{"formula": "La4SiAs2Se", "sg": "#10", "case": "P_Si, 25% P", "xc": "hybrid DFT (HSE06)", "remark": "doubtful: the average over energy may be far from the value at the Fermi level itself, and can even change the other way", "electronic density of states near the Fermi level (within about 0.4 eV) [states/eV per atom]": 0.159}
{"formula": "Sr2Pd4ZnP3", "sg": "#21", "case": "Li_Pd (site 1 of 3), 1 in 12", "xc": "hybrid DFT (HSE06)", "electronic density of states near the Fermi level (within about 0.4 eV) [states/eV per atom]": 0.317}
{"formula": "Ca2PdAu", "sg": "#65", "xc": "DFT (LDA)", "electronic density of states near the Fermi level (within about 0.4 eV) [states/eV per atom]": 0.456}
{"formula": "FeAl3Si2", "sg": "Pbcn", "xc": "hybrid DFT (HSE06)", "electronic density of states near the Fermi level (within about 0.4 eV) [states/eV per atom]": 0.209}
{"formula": "IrSn2", "sg": "#225", "case": "In_Ir, 1 in 8", "xc": "r2SCAN+rVV10", "electronic density of states near the Fermi level (within about 0.4 eV) [states/eV per atom]": 0.317}
{"formula": "Sr3Ti2RuO9", "sg": "#164", "case": "Rb_Sr (site 2 of 2), 1 in 6", "xc": "DFT (r2SCAN)", "electronic density of states near the Fermi level (within about 0.4 eV) [states/eV per atom]": 0.124, "spin polarization near EF [%]": -98.09, "net spin magnetic moment per cell [Bohr magnetons]": 5, "highest spin moment of any atom [Bohr magnetons]": 1.577}
{"formula": "Ti2ZnN", "sg": "P63/mmc", "case": "Cr substituting for Zn, 1 in 8", "xc": "r2SCAN+rVV10", "electronic density of states near the Fermi level (within about 0.4 eV) [states/eV per atom]": 0.527, "spin polarization near EF [%]": 4.89, "net spin magnetic moment per cell [Bohr magnetons]": 3.045, "highest spin moment of any atom [Bohr magnetons]": 3.471}
{"formula": "GaBAsSb", "sg": "#25", "case": "Ga_Sb (q = 0), 32-atom cell", "xc": "r2SCAN+SOC", "electronic density of states near the Fermi level (within about 0.4 eV) [states/eV per atom]": 0.081}